Computed values

Ag2FeSn3Se8 in R-3m / DFT (r2SCAN) / mean Bader effective charge Q$_B$ of Ag: 0.35 e / mean Bader effective charge Q$_B$ of Fe: 1.07 e / mean Bader effective charge Q$_B$ of Sn: 1.34 e / mean Bader effective charge Q$_B$ of Se: -0.72 e
KCePuS$_4$ in Imma, No. 74 / r²SCAN+rVV10 / mean Bader effective charge Q$_B$ of K: 0.83 e / mean Bader effective charge Q$_B$ of Ce: 1.96 e / mean Bader effective charge Q$_B$ of Pu: 1.95 e / mean Bader effective charge Q$_B$ of S: -1.19 e